Computed values

- monoclinic zirconium(IV) oxide, Ga_Zr center, charge +2, spin 3/2, about C1 symmetry, nucleus: Zr with 7 O at 2.02 to 2.29 Å, 2.29 Å from the atom with the most spin: PBEsol on HSE06 geometries (remark: a lower, rearranged state exists) quadrupolar coupling constant of ⁹¹Zr -44.1 MHz, site spin magnetisation (Voronoi-cell integration) -0.020 electrons
- HfZrO4 (space group Pc), Ga on Hf's site next to a vacancy of O, polar orthorhombic phase, Hf and Zr in alternate (001) planes, charge -2, spin 1/2, on the O site with 2 Hf and 1 Zr at a mean 2.11 Å, about C1 symmetry, nucleus: Zr with 7 O at 2.05 to 2.30 Å, with the most spin: DD-PBE0 on HSE06 geometries (remark: not checked against measurements) quadrupolar coupling constant of ⁹¹Zr 24.9 MHz